| Crystal | Space group | Functional | Mean atomic volume [A^3/atom] |
|---|---|---|---|
| rhombohedral NiAlO2 | R-3m | LDA | 9 |
| rhombohedral K3NaLa4O8 | R-3m | r²SCAN | 18 |
| rhombohedral In5Al3(BO3)8 | R-3 | r²SCAN | 9 |
| La2AcWO6Cl3 | P21/m | r²SCAN+rVV10 | 16 |
| tetragonal KGe4Nb16Te16 | P4/m | r²SCAN+rVV10 | 29 |
| MgTh2O2Te3 | I4/mmm | r²SCAN+rVV10 | 24 |
| triclinic Ca4Ni3V(P2O7)4 | P1 | r²SCAN+U | 11 |
| tetragonal MgZnO2 | P4/mmm | r²SCAN | 10 |
| rhombohedral Sm2Mg2NiCuBi4 | R3m | HSE06+D3 | 24 |
| PdInSn | P42/mmc | r²SCAN | 22 |
| Sn(CN2)2 | Pbcn | r²SCAN+rVV10 | 14 |
| LiLaCuAl | F-43m | r²SCAN | 19 |
| hexagonal Al3NbN4 | P6_3/mmc | r²SCAN | 9 |
| tetragonal Pt2MnAl | P4/mmm | r²SCAN | 14 |
| monoclinic Ba2Cu5Si2 | C2/m | r²SCAN | 22 |
| Li2TlZn4GaS8 | P-42m | r²SCAN+rVV10 | 20 |